DFT results

Task: estimate the r2SCAN with spin-orbit coupling result for Pt3Sn2Se6 (No. 156).
Answer: r2SCAN spin splitting at the valence band maximum 52 meV, r²SCAN spin-splitting energy ΔE at the CBM 10 meV and ΔE_valley (VBM, r2SCAN) 52 meV

Q: What does r2SCAN with spin-orbit coupling give for AgRh(CO3)2 (No. 176)?
A: The r2SCAN spin splitting at the valence band maximum is 0.000 meV, the valence-band-edge Rashba constant calculated with r²SCAN is 0.00 eV Å, the r²SCAN spin-splitting energy ΔE at the CBM is 0.000 meV, the Rashba parameter at the conduction band minimum (r2SCAN) is 0.00 eV Å and the ΔE_valley (VBM, r2SCAN) is 0.000 meV.